Task: estimate the EAM (force field) result for TiMo3 (space group R-3m, No. 166) ((11-20)-plane biaxial strain: -1.5%).
Answer: cell volume per atom 15.7 Å³ per atom

Task: estimate the WC result for Mg2TiHg (space group P4/mmm, No. 123).
Answer: cell volume per atom 18.9 Å³ per atom

Q: What does HSE12s give for Pd5NiGe4 (space group Pm, No. 6) (under uniaxial strain of -0.75% in the [100] direction)?
A: The N(E) within ~0.2 eV of EF is 0.144 states/eV per atom, the E(ε) − E(0) is 0.315 meV atom⁻¹ and the stress along the uniaxial loading direction (positive for tension) is -0.765 GPa.

Q: What does MS1 give for CoCu2In3 (space group P-3m1)?
A: The calculated band gap Eg is 0.00 eV.

Q: What does PBEsol give for Cr4NiGaC2 (space group P-6m2, No. 187)?
A: The cell volume per atom is 10.4 Å³ per atom.

Task: estimate the r2SCAN result for Fe7Pt3PdNi3 (space group P4mm, No. 99) (in the unit cell of Fe7Co3PdNi3) (remark: doubtful: it relaxed to a cell whose proportions differ from the given one's by over 8%).
Answer: N(E) within ~0.4 eV of EF 0.846 states/eV per atom, spin polarisation near the Fermi level -72.14 %, G_VRH 59.00 GPa, modulus of elasticity (Hill average) 165.6 GPa, elastic constant C11 347.4 GPa and elastic constant C12 219.9 GPa

Q: What does r²SCAN+D3(BJ) give for C28H24N2O4S4 (space group P-1) (remark: without LO-TO splitting)?
A: The highest Γ-point phonon frequency is 3227 cm-1.

Task: estimate the PET-MAD-S 1.6 (machine-learned potential) result for Rh4CuAl3 (space group R-3m, No. 166) (under uniaxial strain of +0.5% in the [1-100] direction).
Answer: E(ε) − E(0) 0.292 meV atom⁻¹ and stress along the uniaxial loading direction (positive for tension) 1.363 GPa